DFT results

* sodium calcium neptunium oxide NaCa$_{2}$NpO$_{6}$ (space group R3, no. 146): r2SCAN shifted to the HSE06 gap + spin-orbit coupling static refractive index n(0) 1.94, high-frequency dielectric constant 3.77, real part of the complex refractive index at 589 nm 2.00, Δn (long-wavelength limit) 0.029, optical birefringence at 589 nm 0.034, Abbe's number 18
* Ga$_{2}$CaAs$_{2}$O$_{7}$ (space group R32, no. 155): r2SCAN shifted to the HSE06 gap static refractive index n(0) 1.78, high-frequency dielectric constant 3.16, real part of the complex refractive index at 589 nm 1.81, Δn (long-wavelength limit) 0.082, optical birefringence at 589 nm 0.090, Abbe's number 36
* CuPO3F (space group P-1): r2SCAN shifted to the HSE06 gap static refractive index n(0) 1.60, high-frequency dielectric constant 2.56, real part of the complex refractive index at 589 nm 1.62, Δn (long-wavelength limit) 0.122, optical birefringence at 589 nm 0.142, Abbe's number 31
* rubidium potassium silver phosphide Rb$_{2}$KAg$_{3}$P$_{2}$ (space group R$\bar{3}$m, no. 166): r2SCAN+rVV10 shifted to the HSE06 gap static refractive index n(0) 2.63, high-frequency dielectric constant 6.90, real part of the complex refractive index at 589 nm 3.29, Δn (long-wavelength limit) 0.138, optical birefringence at 589 nm 0.623, absorption threshold for vertical transitions at α = 1 μm⁻¹ 2.03 eV
* C$_{11}$H$_{14}$O$_{5}$ (space group P2$_{1}$, no. 4): r2SCAN+rVV10 shifted to the HSE06 gap static refractive index n(0) 1.68, high-frequency dielectric constant 2.83, real part of the complex refractive index at 589 nm 1.71, Δn (long-wavelength limit) 0.220, optical birefringence at 589 nm 0.248, Abbe's number 30
* K4U5O15(TeO3)2 (space group P-1): r2SCAN shifted to the HSE06 gap + spin-orbit coupling static refractive index n(0) 1.88, high-frequency dielectric constant 3.55, real part of the complex refractive index at 589 nm 1.93, Δn (long-wavelength limit) 0.077, optical birefringence at 589 nm 0.071, Abbe's number 24
* lithium gadolinium manganese oxide LiGdMnO$_{3}$ (space group Cmcm, no. 63): r2SCAN+U shifted to the HSE06 gap static refractive index n(0) 2.04, high-frequency dielectric constant 4.15, real part of the complex refractive index at 589 nm 2.10, Δn (long-wavelength limit) 0.041, optical birefringence at 589 nm 0.034, absorption threshold for vertical transitions at α = 1 μm⁻¹ 2.96 eV
* Sr2ScAlTe5 (space group Cmc21): r2SCAN+rVV10 shifted to the HSE06 gap static refractive index n(0) 2.72, high-frequency dielectric constant 7.38, real part of the complex refractive index at 589 nm 3.15, Δn (long-wavelength limit) 0.062, optical birefringence at 589 nm 0.272, absorption threshold for vertical transitions at α = 1 μm⁻¹ 2.01 eV
* Fe3(O2)4(PO4)2 (space group P-1): r2SCAN+U+rVV10 shifted to the HSE06 gap static refractive index n(0) 1.69, high-frequency dielectric constant 2.87, real part of the complex refractive index at 589 nm 1.75, Δn (long-wavelength limit) 0.182, optical birefringence at 589 nm 0.226, absorption threshold for vertical transitions at α = 1 μm⁻¹ 2.81 eV
* CaThSi2O7 (space group C2): r2SCAN shifted to the HSE06 gap static refractive index n(0) 1.71, high-frequency dielectric constant 2.93, real part of the complex refractive index at 589 nm 1.73, Δn (long-wavelength limit) 0.037, optical birefringence at 589 nm 0.039, Abbe's number 61
* C15H10O3 (space group Cc): r2SCAN+rVV10 shifted to the HSE06 gap static refractive index n(0) 1.93, high-frequency dielectric constant 3.73, real part of the complex refractive index at 589 nm 2.06, Δn (long-wavelength limit) 0.478, optical birefringence at 589 nm 0.586, Abbe's number 7.5
* thallium erbium zirconium selenide Tl$_{3}$Er$_{3}$ZrSe$_{8}$ (space group R$\bar{3}$m, no. 166): r2SCAN+rVV10 shifted to the HSE06 gap static refractive index n(0) 2.74, high-frequency dielectric constant 7.52, real part of the complex refractive index at 589 nm 3.15, Δn (long-wavelength limit) 0.069, optical birefringence at 589 nm 0.060, absorption threshold for vertical transitions at α = 1 μm⁻¹ 2.18 eV
* hafnium tin oxide HfSnO$_{4}$ (space group I4$_{1}$/a, no. 88): r2SCAN shifted to the HSE06 gap static refractive index n(0) 2.06, high-frequency dielectric constant 4.26, real part of the complex refractive index at 589 nm 2.10, Δn (long-wavelength limit) 0.070, optical birefringence at 589 nm 0.075, Abbe's number 40
* Rb3MnGe2Br9 (space group P-3m1): r2SCAN+U+rVV10 shifted to the HSE06 gap static refractive index n(0) 2.20, high-frequency dielectric constant 4.85, real part of the complex refractive index at 589 nm 2.44, Δn (long-wavelength limit) 0.001, optical birefringence at 589 nm 0.018, absorption threshold for vertical transitions at α = 1 μm⁻¹ 2.56 eV
* sodium lithium rhenium oxide NaLi$_{4}$ReO$_{6}$ (space group C2/m, no. 12): r2SCAN shifted to the HSE06 gap static refractive index n(0) 2.13, high-frequency dielectric constant 4.53, real part of the complex refractive index at 589 nm 2.23, Δn (long-wavelength limit) 0.042, optical birefringence at 589 nm 0.053, Abbe's number 14
* CaTiN2 (space group Pna21): r2SCAN shifted to the HSE06 gap static refractive index n(0) 2.42, high-frequency dielectric constant 5.87, real part of the complex refractive index at 589 nm 2.57, Δn (long-wavelength limit) 0.054, optical birefringence at 589 nm 0.070, Abbe's number 13
* cesium strontium plutonium oxide Cs$_{2}$SrPu$_{2}$O$_{7}$ (space group I4/mmm, no. 139): r2SCAN shifted to the HSE06 gap static refractive index n(0) 2.04, high-frequency dielectric constant 4.16, real part of the complex refractive index at 589 nm 2.12, Δn (long-wavelength limit) 0.071, optical birefringence at 589 nm 0.055, absorption threshold for vertical transitions at α = 1 μm⁻¹ 2.76 eV
* C$_{16}$H$_{12}$BrNO$_{3}$ (space group P$\bar{1}$, no. 2): r2SCAN+rVV10 shifted to the HSE06 gap static refractive index n(0) 1.81, high-frequency dielectric constant 3.29, real part of the complex refractive index at 589 nm 1.87, Δn (long-wavelength limit) 0.232, optical birefringence at 589 nm 0.271, Abbe's number 18
* MnVI4 (space group P2/m): r2SCAN+U+rVV10 shifted to the HSE06 gap static refractive index n(0) 2.18, high-frequency dielectric constant 4.74, real part of the complex refractive index at 589 nm 2.27, Δn (long-wavelength limit) 0.071, optical birefringence at 589 nm 0.087, Abbe's number 18
* lead telluride PbTe (space group Cmcm, no. 63): r2SCAN shifted to the HSE06 gap + spin-orbit coupling static refractive index n(0) 5.03, high-frequency dielectric constant 25.3, real part of the complex refractive index at 589 nm 4.65, Δn (long-wavelength limit) 1.529, optical birefringence at 589 nm 0.436, absorption threshold for vertical transitions at α = 1 μm⁻¹ 0.72 eV [experiment: PbTe (Fm-3m): refractive index 5.5 (at 10600 nm, 298 K); PbTe (NaCl type, Fm-3m): electronic permittivity 34.3 (8e+18 carriers per cm³, 300 K, p-type, Drude fit, infrared reflectivity)]
* lanthanum tantalum oxide LaTa$_{3}$O$_{9}$ (space group C2/m, no. 12): r2SCAN shifted to the HSE06 gap static refractive index n(0) 2.09, high-frequency dielectric constant 4.38, real part of the complex refractive index at 589 nm 2.15, Δn (long-wavelength limit) 0.008, optical birefringence at 589 nm 0.011, Abbe's number 27
* lithium thallium aluminum bromide LiTlAl$_{2}$Br$_{8}$ (space group P$\bar{3}$, no. 147): r2SCAN+rVV10 shifted to the HSE06 gap static refractive index n(0) 1.87, high-frequency dielectric constant 3.49, real part of the complex refractive index at 589 nm 1.91, Δn (long-wavelength limit) 0.010, optical birefringence at 589 nm 0.011, Abbe's number 31
* NaPrSe$_{2}$O$_{8}$ (space group P$\bar{1}$, no. 2): r2SCAN shifted to the HSE06 gap static refractive index n(0) 1.73, high-frequency dielectric constant 2.99, real part of the complex refractive index at 589 nm 1.75, Δn (long-wavelength limit) 0.057, optical birefringence at 589 nm 0.059, Abbe's number 53
* LiRbTeCl$_{6}$ (space group P312, no. 149): r2SCAN+rVV10 shifted to the HSE06 gap static refractive index n(0) 1.92, high-frequency dielectric constant 3.69, real part of the complex refractive index at 589 nm 2.02, Δn (long-wavelength limit) 0.021, optical birefringence at 589 nm 0.029, Abbe's number 12